intermetallic VNi15Cu4 (P4/mmm, No. 123) / r²SCAN / states at the Fermi level: 0.80 per eV per atom
Y3IrAl3Sn2 (P-62m) / r²SCAN / states at Fermi level with spin-orbit coupling: 0.24 per eV per atom
PuBrCl3 (Cmcm, No. 63) / r2SCAN+rVV10 / other spins edge below the valence band top: 0.37 eV / other spins edge above the conduction band bottom: 1.31 eV
potassium scandium zirconium telluride K2Sc2ZrTe6 (C2/m, No. 12) / r2SCAN+rVV10 / hole mass (along a): 0.24 m_e / hole mass (along b): 0.24 m_e / hole mass (normal to the ab plane): 6.5 m_e